Calculated properties

crystal & system & theory & remark & result \\
\hline
hydrogen interstitial (H_i) in amorphous In-Zn oxide with In:Zn = 2:1 & S8 (168-atom structural model) & DD-PBE0 + transition-state theory with r2SCAN prefactors & a learned potential made the glass; the activation energy is too high, to judge by measurements; corrected for the glass's own relaxation & log10(D [cm²/s]) (q = +1, T = 100 °C) -17.0; log10(D [cm²/s]) (q = +1, T = 200 °C) -13.6; log10(D [cm²/s]) (q = +1, T = 300 °C) -11.4; log10(D [cm²/s]) (q = +1, T = 400 °C) -9.9 \\
aqueous conversion of [Ba(C6H5O2)(H2O)8]⁺ (capped square antiprismatic, singlet, ligand bound by 1 phenolic O, protonated at phenolic O) to [Ba(C6H5O2)(H2O)7]⁺ (square antiprismatic, singlet, ligand bound by 1 phenolic O, protonated at phenolic O) & balanced by liquid water; ligand, in any protonation state: catecholate & ωB97M-V/SMD//B3LYP-D4 with 12 explicit outer waters and a learned potential's vibrations & not checked against measurements; unsure by about 10 kJ/mol & standard Gibbs free energy change at 25 °C 15.0 kJ mol⁻¹ \\